At the DFT-PBEsol level, hexagonal lanthanum(III) oxide [P-3m1, #164] (+1% biaxial strain in the (11-20) plane) shows a softest optical mode frequency at q = 0 (negative if unstable) of 101.5 cm⁻¹, a ⟨ε$_{∞}$⟩ of 4.853 and a long-wavelength index of refraction (isotropic average) of 2.203. Experimentally, unstrained La2O3 (P-3m1) has an electronic permittivity of 4 (refractive index squared) and a refractive index of 1.89 (at 2000 nm).

At the PET-MAD-S 1.6 (machine-learned potential) level, In$_{4}$GaP$_{4}$Bi [R3m, #160] shows a compression modulus of 59 GPa.

At the DFT-PBEsol level, LaAsS$_{4}$ [I4$_{1}$/a, #88] shows a compression modulus of 65 GPa.

According to DFT-HSE06, 8H-zinc(II) sulfide (-1.2% biaxial strain in the (11-20) plane) has a computed E$_{g}$ of 3.4 eV. In experiments on unstrained ZnS (8H, P63mc), the band gap is 3.83 eV.

At the DFT-r2SCAN level, LiTiPtGa [P4/nmm, #129] shows a density of states within about 0.4 eV of the Fermi energy of 0.407 states/eV per atom and a configurational energy (F-43m ordering taken as zero) of 304.9 meV per atom.

At the DFT-r2SCAN level, SrHOBr [C2/m, #12] shows a mean atomic volume of 21 Å³/atom.

At the DFT-PBEsol level, Na$_{2}$CuPS$_{4}$ [I-42m, #121] shows a strong-absorption edge at α = 10 × 10⁴ cm⁻¹ of 1.923 eV, a R at 589 nm of 27.55 %, a refractive index n (λ = 589 nm) of 2.922, a k at 589 nm of 0.866, a refractive index n (λ = 193 nm) of 2.152 and a k at 193 nm of 1.067.

According to r²SCAN-L, K2TcF6 [P-3m1] (remark: doubtful: it includes the strain energy of another functional's geometry) has a ΔE$_{f}$ of -2.5 eV/atom.

According to DFT (LDA), In$_{2}$SeS [P-6m2, #187] (-1% biaxial strain in the (0001) plane) has a reciprocal of the direction-averaged inverse hole effective mass of 0.190 m_0, a strain energy of 1.922 meV per atom and a half-trace of the in-plane stress tensor (compression negative) of -0.968 GPa.

At the r²SCAN-L level, NbMo$_{3}$Se$_{7}$Te [P3m1, #156] (+1% biaxial strain in the (0001) plane) (remark: doubtful: the average over energy may be far from the value at the Fermi level itself, and can even change the other way) shows a density of states within about 0.4 eV of the Fermi energy of 0.258 states/eV per atom.

At the GW (G0W0@r²SCAN) level, Ba$_{3}$ZnTaNbO$_{9}$ [P3m1, #156] (on the lattice of Sr3ZnTaNbO9) shows a computed direct gap E$_{g}$,dir of 5.114 eV.

At the HLE17 level, Zr$_{5}$N$_{4}$ [R-3m, #166] (at 15 GPa) shows a computed E$_{g}$ of 0.0 eV.

At the PET-OMat-S (machine-learned potential) level, Al$_{4}$N$_{2}$PAs [R3m, #160] (+2.4% biaxial strain in the (11-20) plane) shows a strain energy of 12.38 meV per atom and a half-trace of the in-plane stress tensor (compression negative) of 4.960 GPa.

According to MACE-MPA-0 (machine-learned potential), body-centered tetragonal niobium(IV) oxide [I4$_{1}$/a, #88] has a softest optical mode frequency at q = 0 (negative if unstable) of 68.09 cm⁻¹.

At the DFT-PBEsol level, SiZr2N [Immm] shows a density of states within about 0.2 eV of the Fermi energy of 0.548 states/eV per atom and an avg. Fermi velocity v$_{F}$ of 3.573 10⁵ m/s.

According to DFT-HSE06, TaCo [Immm, #71] has a compression modulus of 254 GPa.